First-principles data

Task: estimate the rev-vdW-DF2 result for CCC on Ru(10-11).
Answer: shortest bond from adsorbate C to surface Ru 2.10 Å and C-C bond length within the adsorbate 1.41 Å